First-principles data

rhombohedral In5B2Sb3As4 [R3m] by r²SCAN+SOC => DOS near EF (about ±0.4 eV) 0.082 states/eV per atom
trigonal Mo2WTa2C5 [P3m1] by PET-OMat-S (machine-learned potential) (remark: without LO-TO splitting) => top zone-centre optical mode 702 1/cm